Cs₂RbKI₄ in Cmmm, no. 65; DFT (PBEsol); mean electronic relative permittivity 2.883; long-wavelength refractive index (mean over directions) 1.698
CuBC₄N₄ in P-43m, no. 215, -1.5% uniaxial strain along [001]; EV93; mean electronic relative permittivity 3.177; long-wavelength refractive index (mean over directions) 1.782; birefringence (extraordinary less ordinary index) -0.017
Mg2Zn4Se5Te in P3; SOGGA; mean electronic relative permittivity 6.643; long-wavelength refractive index (mean over directions) 2.577; birefringence (extraordinary less ordinary index) -0.008
Sr₂ZnNAs in P2₁/m, no. 11; DFT (PBEsol) (remark: doubtful); mean electronic relative permittivity 8.991; mean lattice thermal conductivity at 300 K 3.346 W/(m K); mean lattice thermal conductivity at 300 K with a single isotope of each element 3.370 W/(m K); long-wavelength refractive index (mean over directions) 2.998
RbLiGeF₆ in P312, no. 149; r²SCAN+D3(BJ); mean electronic relative permittivity 1.866; long-wavelength refractive index (mean over directions) 1.366; birefringence (extraordinary less ordinary index) -0.004
AlGaV₂O₈ in C2/m, no. 12; r2SCAN meta-GGA; mean electronic relative permittivity 4.004; long-wavelength refractive index (mean over directions) 2.001
Mg4ZnS2TeSe2 in Cm; DFT (PBEsol); mean electronic relative permittivity 5.221; long-wavelength refractive index (mean over directions) 2.285
MgCdTe₂ in Pmc2₁, no. 26; r2SCAN meta-GGA; mean electronic relative permittivity 5.973; long-wavelength refractive index (mean over directions) 2.444